DFT results

r2SCAN meta-GGA gives rhombohedral GaInF$_6$ [R$\bar{3}$, No. 148] (remark: without LO-TO splitting) a maximum zone-center phonon frequency (no LO-TO splitting) of 628 1/cm. r²SCAN + spin-orbit coupling gives orthorhombic LaLiGe$_2$ [Pnma, No. 62] (remark: The undoped crystal's own electrons and holes change the coefficient by 10 μV/K or more up to 10²¹ per cm³ at 300 K, up to 10²¹ at 600 K and up to 10²¹ at 900 K, and the second set's often at heavier doping and lower temperature too. Those values, of which some even have their sign reversed, hang on the overlap, and on giving electrons and holes the same relaxation time. r2SCAN can close a real gap. HSE06 gives these bands no gap) a Seebeck tensor component S$_{aa}$ at 300 K without doping of -12 μV/K, a Seebeck tensor component S$_{aa}$ at 600 K without doping of -19 μV/K, a Seebeck tensor component S$_{aa}$ at 900 K without doping of -34 μV/K, an intrinsic S$_{bb}$(300 K) of 12 μV/K, an intrinsic S$_{bb}$(600 K) of 11 μV/K and an intrinsic S$_{bb}$(900 K) of 3 μV/K.